diamond-cubic Si (Fd-3m) with 3.12% of its atoms replaced by Ti (1.5×10²¹ cm⁻³) (periodic charge-neutral doping, pristine r2SCAN lattice constants, SOC not included) was studied in HSE06 on r2SCAN geometries (remark: not checked against measurements), where its lowest Ti d-level centroid in the CB, E − E_VBM equals 1.48 eV, its bottom of the lowest-lying titanium d band within the conduction band, with respect to the VBM equals 1.34 eV, its top of the lowest resonant Ti d band in the CB, measured from the VBM equals 1.59 eV, its filling of the lowest titanium d level in the conduction band equals 0.0 % and its fraction on Ti of the lowest Ti d level in the conduction band equals 57 %.